DFT results

formula; case; functional; smaller of the two new silicon–germanium bond lengths in the product structure [Å]; R_Si–Ge (product, longer of two bonds formed) [Å]
clean Ge(111)-2×2 adatom surface; "reaction Si(SiH3)4(g) → Si(SiH3)3* + SiH3* (dissociative adsorption; Si(SiH3)3 goes to the Ge adatom and SiH3 to the Ge rest atom) at an adatom and the nearest rest atom (bare Ge and bare Ge), lateral cell area of 1.66 nm²"; r2SCAN+rVV10; 2.38; 2.40